{"compound": "gas-phase reaction O3 → O2 + O", "method": "ωB97M-V//PBE0-D3(BJ)", "remark": "not checked against measurements; unsure, as CCSD(T) disagrees; spin-contaminated", "reaction enthalpy at 298 K [kJ/mol]": 71.4}